Sr$_2$Cu$_6$P$_5$ (I4/mmm), r2SCAN-relaxed structure / PBEsol + Boltzmann transport with a constant mean free path (remark: not checked against measurements) / transverse orbital magnetoresistance Δρ/ρ at Bλ = 100 T nm (averaged over three axes): 4.0 % / transverse orbital magnetoresistance Δρ/ρ at Bλ = 1000 T nm (averaged over three axes): 92 % / orbital LMR at B × MFP = 100 T nm (mean of three axes): 1.1 % / orbital LMR at B × MFP = 1000 T nm (mean of three axes): 15 %
LaPdHg (P$\bar{6}$2m), r2SCAN-relaxed structure / r2SCAN + Boltzmann transport with a constant mean free path (remark: not checked against measurements) / transverse orbital magnetoresistance Δρ/ρ at Bλ = 100 T nm (averaged over three axes): 2.8 % / transverse orbital magnetoresistance Δρ/ρ at Bλ = 1000 T nm (averaged over three axes): 67 % / orbital LMR at B × MFP = 100 T nm (mean of three axes): 1.3 % / orbital LMR at B × MFP = 1000 T nm (mean of three axes): 26 %
LuRu$_3$B$_2$ (P6/mmm), r2SCAN-relaxed structure / LAK + Boltzmann transport with a constant mean free path (remark: not checked against measurements) / transverse orbital magnetoresistance Δρ/ρ at Bλ = 100 T nm (averaged over three axes): 1.5 % / transverse orbital magnetoresistance Δρ/ρ at Bλ = 1000 T nm (averaged over three axes): 37 % / orbital LMR at B × MFP = 100 T nm (mean of three axes): 0.81 % / orbital LMR at B × MFP = 1000 T nm (mean of three axes): 17 %
Chevrel-phase AgMo$_6$Se$_8$, r2SCAN-relaxed structure / r2SCAN + SOC + Boltzmann transport with a constant mean free path (remark: not checked against measurements) / transverse orbital magnetoresistance Δρ/ρ at Bλ = 100 T nm (averaged over three axes): 1.3 % / transverse orbital magnetoresistance Δρ/ρ at Bλ = 1000 T nm (averaged over three axes): 47 % / orbital LMR at B × MFP = 100 T nm (mean of three axes): 0.81 % / orbital LMR at B × MFP = 1000 T nm (mean of three axes): 23 %